GGA-PBEsol predicts that Cd3MnSe4 [Pmm2] has a hole eff. mass (directional harmonic avg.) of 0.257 m0 and a maximum local spin moment of 4.028 Bohr magnetons. GGA-PBEsol gives HfSiO4 [Fmmm] (-0.8% uniaxial strain along [010]) (remark: doubtful) a hole eff. mass (directional harmonic avg.) of 1.786 m0.